{"formula": "single O atom adsorbed on graphene", "xc": "r2SCAN+rVV10", "d_min(adatom–C) at the saddle point of the lowest-energy hopping path [Å]": 1.40, "perpendicular height at the transition state for the most favourable hop, referenced to the clean surface's highest atom [Å]": 1.82, "net Bader charge at the saddle point of the lowest-energy hopping path [e]": -0.90, "Hirshfeld spin moment (absolute value) of the diffusing adatom at the top of the lowest hopping barrier [Bohr magnetons]": 0.00}